First-principles data

Cu4Ca2Te3Se (Cm) by PBEsol → mean atomic volume 21.9 Å^3/atom
CaPt3Cu2 (P6/mmm) by PBEsol (remark: without LO-TO splitting) → highest phonon wavenumber at q = 0 (without LO–TO splitting) 278 cm⁻¹
Al4N3Sb (P3m1), at p = 3 GPa by r2SCAN (remark: without LO-TO splitting) → highest phonon wavenumber at q = 0 (without LO–TO splitting) 814 cm⁻¹
TaLi7O6 (R3), biaxially strained by -2.25% in the (11-20) plane by PBEsol → energy difference ΔE with respect to the unstrained lattice 5.460 meV/atom, mean biaxial stress (tension positive) -4.251 GPa
TaCs2FrO4 (I-42m) by PBEsol → mean atomic volume 25.5 Å^3/atom
VTi2Si2Ge (Cmmm) by LAK (remark: doubtful: it includes the strain energy of another functional's geometry) → E_f -0.32 eV atom⁻¹
Ti4Fe (I4/m) by PBEsol → mean atomic volume 14.8 Å^3/atom
Au2HfYGe2 (P-3m1) by PBEsol → mean atomic volume 19.3 Å^3/atom